Calculated properties

an N vacancy near the interface of pseudomorphic Al0.5Ga0.5N on GaN(0001), 4.2 Å into the GaN from interface 1, the Ga face, (0001), of GaN against Al0.5Ga0.5N, at a site bonded to 4 Ga by HISS (remark: one site in one model; shallow levels aren't counted) -> q(E_F = E_VBM), GaN 3 e, stable charge q at the GaN conduction-band edge Fermi level position -1 e
amorphous ternary oxide containing indium and gallium in a mole ratio of 1 to 1, Ga atom (bonded to 4 O; 3.84 Å from the defect) at an O vacancy holding one H (charge +1; as H on metal; the missing O was bonded to 2 In and 1 Ga; nearest metals Ga at 1.7 Å, In at 2.2 Å, In at 2.3 Å, In at 3.6 Å and In at 3.7 Å) by HSE06 on r2SCAN geometries (remark: such values missed their lab check; a learned potential made the glass; the sign means little, as η is near 1) -> C_Q(⁷¹Ga) -17.9 MHz
Ti substituting for Al at the coincidence interface of Al-terminated θ-CuAl2(001) with Ti(0001), one impurity atom per 1.08 nm², near-coincidence match of 3:15 surface cells, in-plane rotation 15°, misfit accommodated by straining the titanium 0.1% and -3.6% by DFT (PBEsol) (remark: not checked against measurements; an idealized interface, with no sites tried inside the Ti; the partner has distorted; the interface was relaxed in a higher electronic state) -> energy of the solute at its most stable segregation site minus that on a substitutional site in bulk CuAl2 -0.17 eV
boundary diffusion of Be in fcc Rh along the Σ11 (113)[1-10] symmetric tilt boundary by DFT (PBEsol) (remark: the same calculation in r2SCAN missed its lab check) -> segregation energy from the energetically most favorable site in bulk rhodium (negative if exothermic) -0.19 eV
wurtzite GaN (P63mc), Fe on Ga's site next to O on N's site, in its lowest form at each charge by hybrid DFT (HSE06) (remark: not checked against measurements) -> ΔE_f (q = 0) at a hydrostatic volume change ΔV/V_0 = -1.5% 51 meV, ΔE_f (q = 0) at a hydrostatic volume change ΔV/V_0 = +1.5% -52 meV, E_form(ε_biax = -2%) − E_form(ε_biax = 0), (001) plane, q = 0 102 meV, E_form(ε_biax = +2%) − E_form(ε_biax = 0), (001) plane, q = 0 -150 meV, change in defect formation energy at -1% strain under uniaxial stress along [100] for charge state 0, most favorable orientation 19 meV, change in defect formation energy at +1% strain under uniaxial stress along [100] for charge state 0, most favorable orientation -27 meV
Zr(CH3)I3* splitting into ZrI3* and CH3* on the (110) facet of D0₂₃-ZrAl3, Al-terminated by RPBE//rev-vdW-DF2 -> E_TS − E_IS, with the adsorbed reactant as initial state 0.49 eV
β-Si3N4, H–O defect pair (H_i–O_N), at the N site with 3 Si neighbors (average distance 1.73 Å), spin moment 0 μB in the +2 charge state and 1 μB in the +1 charge state by r2SCAN + one-dimensional multiphonon theory with HSE06 coupling (remark: one charge is never the lowest (negative U); the pair isn't bound at some charges; the carrier changes its orbital on the way; such values missed their lab check badly, and real capture can be far faster) -> direct nonradiative multiphonon hole capture cross section at T = 300 K, initial charge state +1 2e-24 cm²
zinc-blende SiC, Zn replacing Si (Zn_Si), spin state with total moment 1 μB for defect charge -1 and 0 μB for defect charge -2 by DFT (r2SCAN) (remark: from an extrapolated curve; such barriers missed their lab check, and real ones can be far lower) -> Marcus barrier for conduction-band electron capture by the -1 charge state 0.11 eV, classical hole trapping barrier from configuration-coordinate potential energy curves, defect charge -2 before capture 0.56 eV, hole capture barrier from Marcus theory (initial charge state -2) 0.45 eV
Ag(111) (clean surface), ordered monolayer of the phosphonic acid C6H7O3P (R-PO(OH)2 → RPO3* + H2, R = phenyl) by rev-vdW-DF2 (remark: not checked against measurements; a small difference, which magnifies errors) -> grafting energy per additional molecule between grafting densities of 3.47 and 3.97 nm⁻² (negative = favourable) 1.4 eV, grafting energy per additional molecule between grafting densities of 3.97 and 4.63 nm⁻² (negative = favourable) 0.4 eV
beta-Ga2O3 (C2/m), Ca on Ga's site next to a vacancy of Ga, on the Ga site with 4 O neighbours at a mean 1.84 Å and the Ga site with 6 O neighbours at a mean 2.00 Å, net spin 1 μB at charge +1 and 2 μB at charge 0 by DFT (r2SCAN) (remark: the same atoms are lower as another defect; the spin is unsure; may be a broken-symmetry spin state) -> configuration-coordinate difference ΔQ between the q = +1 and q = 0 equilibrium geometries 2.67 amu^½ Å, maximum ionic displacement between the +1 and 0 charge states 0.36 Å
bare ZrN(100), ordered monolayer of the amine C6H7N (R-NH2 → RNH2*, R = phenyl), 4.77 molecules per nm², 2 per cell by r2SCAN+rVV10 on rev-vdW-DF2 geometries (remark: not checked against measurements) -> SAM formation energy per molecule vs the unfunctionalized surface and gas-phase precursor (negative if exothermic) -1.18 eV, work function of the bare surface 2.29 eV
monoclinic HfO2 (P21/c, No. 14), Y–Si defect pair (Y_Hf–Si_Hf), charge 0, spin 1/2, about C1 symmetry, nucleus: Hf with 7 O at 2.05 to 2.23 Å, 2.16 Å from the atom with the most spin by hybrid DFT (HSE06) (remark: a lower, rearranged state exists; the isotropic part lacks core polarization) -> smallest-magnitude principal value of the ¹⁷⁷Hf hyperfine tensor -8.92 MHz, ¹⁷⁷Hf A-tensor eigenvalue of intermediate magnitude -9.13 MHz, largest-magnitude principal value of the ¹⁷⁷Hf hyperfine tensor -10.4 MHz